Compound; Symmetry; Functional; Bulk modulus [GPa]
monoclinic Li4Cu3Mn3Sn2O16; #8; DFT (r2SCAN); 155